First-principles data

Crystal	Symmetry	Case	Theory	Remark	Result	experiment
Sr-åkermanite (strontium magnesium disilicate)	P4̄2₁m	-	HSE	-	formation enthalpy -3.14 eV atom⁻¹	formation enthalpy = -921.74 kcal/mol (298 K)
Pt₂Hf₂S₃Se₅	P3m1	neutral platinum-site vacancy (next to 6 Se), 48-atom cell, chemical potentials of the pure elements	LDA	doubtful: it includes the strain energy of another functional's geometry	energy of formation 3.20 eV	-
Al₂CrZr₃C₂	P3m1	iron atom occupying a chromium lattice site, sublattice concentration 1/4	r²SCAN	-	substitution energy E_sub 0.56 eV	-
Ni₂MgAs	Cmcm	(010) facet, slab thickness = 9.6 Å	r²SCAN	-	density of states N(E) averaged over approximately EF ± 0.2 eV 0.329 states/eV per atom	-
Cu₄Ag₂Ni	R3m	(112̄0) facet, slab thickness = 6.6 Å	GGA-PBEsol	-	vacuum work function 4.42 eV	-
BiZnTi	I4/mmm	-	r²SCAN	-	formation enthalpy -0.21 eV atom⁻¹	-
infinite-layer CuSrO₂	P4/mmm	iridium atom occupying a strontium lattice site, sublattice concentration 1/8	PBEsol+DMFT	-	highest long-lived on-site d-electron moment in the paramagnetic (PM) phase 0.047 Bohr magnetons; instantaneous d-shell moment (maximum over sites) 0.579 Bohr magnetons	-
Nb₃TiC₃	R3m	(112̄0) facet, slab thickness = 4.6 Å	MACE-MPA-0 (machine-learned potential)	-	surface energy 2.74 J/m2	-
GaScO₃	C2/c	-	HSE	-	lattice parameter a 9.750 Å; unit-cell parameter b 9.098 Å; cell parameter along the c axis 5.386 Å	-
IrTaTi₂	P4/mmm	(110) facet, slab thickness = 4.4 Å	LDA	doubtful: it includes the strain energy of another functional's geometry	surface energy 2.46 J/m2	-
Pt₂Ru₅	Immm	(010) facet, slab thickness = 3.8 Å	GGA-PBEsol	-	vacuum work function 5.22 eV	-
SnBa₄GeO₈	Pm	-	SevenNet-0 (machine-learned potential)	-	atomic volume 19.5 Å^3/atom	-
InNaP	C2/m	neutral native phosphorus interstitial, 36-atom cell, chemical potentials of the pure elements	r2SCAN+rVV10	doubtful	energy of formation 1.01 eV	-
Mo₄Sc₃	I4/mmm	-	GGA-PBEsol	-	atomic volume 18.1 Å^3/atom	-
Al₃Ir	P6₃/mmc	gallium atom occupying an aluminum lattice site (11-fold site), doped with 16.7% gallium	HSE	-	density of states N(E) averaged over approximately EF ± 0.4 eV 0.188 states/eV per atom	-
MoTaSe₂Te₂	P3m1	antimony atom occupying a tellurium lattice site (site 1 of 4), sublattice concentration 1/12	HSE	doubtful: it includes the strain energy of another functional's geometry	substitution energy E_sub 1.30 eV	-
Tl₂SeI₄	I4/mmm	-	HSE	-	formation enthalpy -0.47 eV atom⁻¹	-
Fe₄ZrHf₃	P4/mmm	(110) facet, slab thickness = 8.8 Å	GGA-PBEsol	-	surface energy 2.42 J/m2	-
GeSi11	Fmm2	neutral Si vacancy (site 7 of 8), 36-atom cell	r²SCAN	doubtful: the moment doesn't fit the electron count, so bands are partly filled on this k-mesh	M_tot per cell 0.741 Bohr magnetons; maximum site-projected spin moment 0.199 Bohr magnetons	-
Ga₂SiSe	I4̄2d	(110) facet, slab thickness = 4.0 Å	GGA-PBEsol	-	calculated Eg (direct) 1.446 eV	-
Pd4CuIn	C2/m	neutral Cu vacancy, 36-atom cell, from the pure elements	GGA-PBEsol	-	energy of formation 1.39 eV	-
InAgSr₆	C2/m	neutral native indium interstitial, 32 atoms per supercell	optB88-vdW	-	density of states N(E) averaged over approximately EF ± 0.4 eV 0.903 states/eV per atom	-
AgCuGa2Se2Te2	C2	-	MS-B86bl	-	calculated widest band gap in the vicinity of the Fermi level 0.317 eV; calculated ε(lowest unoccupied) − ε(highest occupied) 0.317 eV	-
In₅Rb₆GeAs₆	P1	long dopant–dopant distance	HSE	doubtful: it includes the strain energy of another functional's geometry	E_int of the pair (< 0 for attraction) -0.142 eV	-